According to PBEsol, SmCu2In (space group No. 225) (remark: not the ground state) has a density of states within about 0.2 eV of the Fermi level of 2.775 states/eV per atom, a mean Fermi velocity of 1.112 10⁵ m/s and a spin polarisation near the Fermi level of 74.85 %. According to optB88-vdW, a (010)-oriented film of AgIn5 (approximately 13 Å thick, with Cd on the outermost In sites) (remark: doubtful) has a density of states within about 0.2 eV of the Fermi level of 0.393 states/eV per atom.